Calculated properties

According to r²SCAN, neutral antisite Cu on the In sublattice in Au₄Cu₃In [C2/m, no. 12] (supercell of 32 atoms) has a density of states within about 0.4 eV of the Fermi level of 0.307 states/eV per atom.
At the r²SCAN level, the (112̄0) CoIrO₆Sr surface [P312, no. 149] (10.1 Å thick layer) (remark: doubtful: the run may have ended in a false, metastable or unconverged electronic or spin state) shows a magnetic moment of 0.2 μB/atom.
According to r2SCAN+rVV10, a neutral O vacancy (site 3 of 3) in La6CO5 [C2/m] (36-atom cell) has a density of states within about 0.4 eV of the Fermi level of 0.432 states/eV per atom.
At the PET-MAD-S 1.6 (machine-learned potential) level, the (010) surface of Ba6PtAs2 [C2/m] (9.2 Å film) shows a surface energy of 0.5 J/m2.
At the r²SCAN level, Cd₄Mg₂S₂SeTe₃ [C2, no. 5] shows a formation energy of -0.7 eV/atom.
At the LDA level, the (100) CaMnNiP₂ surface [I4̄m2, no. 119] (7.5 Å thick layer) shows a density of states within about 0.2 eV of the Fermi level of 0.678 states/eV per atom, a spin polarisation near the Fermi level of -4.60 % and a largest spin moment on one atom of 1.999 μB.
According to r²SCAN, the (100) InPSr surface [P4/nmm, no. 129] (4.3 Å thick layer) has a surface energy of 0.7 J/m2.
According to HSE, neutral antisite La on the Y sublattice in AlGaLaY [F4̄3m, no. 216] (supercell of 32 atoms) has a density of states within about 0.4 eV of the Fermi level of 0.339 states/eV per atom.